First-principles data

rev-vdW-DF2 gives HCN adsorbed on Ru(0001) with an F precoverage of 7.9 nm⁻² (simulation cell of 1.02 nm² in the surface plane) (remark: this method missed its lab check on clean surfaces) a chemisorption or physisorption energy (negative if bound) of -1.25 eV and an adsorption energy difference from the bare surface (positive if weaker) of 0.80 eV. rev-vdW-DF2//r2SCAN+rVV10 predicts that Mo(CO)6 on an unpassivated Si(100) wafer surface, p(2×2) with buckled dimers (undissociated, 0.85 molecules/nm²) (remark: the same calculation in r2SCAN+rVV10 missed its lab check; at best metastable, as a reacted form is lower in r2SCAN+rVV10) has an E_slab+ads − E_slab − E_ads,free of -0.50 eV. r2SCAN+rVV10 gives acetylacetone (enol) adsorbed on TiN(111), with a full layer of NH in the places of the next N (undissociated, 1.08 molecules/nm²) (remark: not checked against measurements; an idealized termination) an E_slab+ads − E_slab − E_ads,free of -0.63 eV. rev-vdW-DF2//r2SCAN+rVV10 gives NEt3 adsorbed on hydroxylated monoclinic HfO2(-111), with 2.3 terminal OH and 2.3 bridging OH per nm² (undissociated, 0.76 molecules/nm²) (remark: not checked against measurements) an E_slab+ads − E_slab − E_ads,free of -0.89 eV. rev-vdW-DF2//r2SCAN+rVV10 gives EtCOOH adsorbed on amorphous SiO2 with 4.1 F per nm² (undissociated, 0.69 molecules/nm²) (remark: not checked against measurements; one small patch, and a learned potential made the glass; the surface is metastable, as it has a lower form) an E_slab+ads − E_slab − E_ads,free of -0.58 eV. rev-vdW-DF2//r2SCAN+rVV10 predicts that 1,2,4-triazole adsorbed on β-Si3N4(0001) with 6.0 NH2 and 6.0 NH per nm² (undissociated, 0.67 molecules/nm²) (remark: not checked against measurements) has an E_slab+ads − E_slab − E_ads,free of -0.63 eV. ωB97M-V//r2SCAN+rVV10 predicts that HO2 adsorbed on hydroxylated α-Al2O3(0001), with 15.3 bridging OH per nm² (coverage 0.73 per nm², intact) (remark: not checked against measurements) has an E_slab+ads − E_slab − E_ads,free of -0.88 eV. rev-vdW-DF2//r2SCAN+rVV10 gives MoF6/Ge(100)-(2×1)-Cl (one Cl bonded to each dimer atom) (undissociated, 0.78 molecules/nm²) (remark: not checked against measurements; the gap nearly closes, so it's sensitive to the cell and method) an E_slab+ads − E_slab − E_ads,free of -0.20 eV.